DFT results

We ran ωB97X-D3(BJ) on the complex of the products Nb(N(CH$_3$)$_2$)Br$_4$ and Al(N(CH$_3$)$_2$)2Br formed in the gas-phase ligand exchange of NbBr$_5$ with Al(N(CH$_3$)$_2$)3 (singlet) and found that its Al-Br distance (bond that the reaction forms) is 2.30 Å and its Al-Br Mayer bond order (bond that the reaction forms) is 1.00.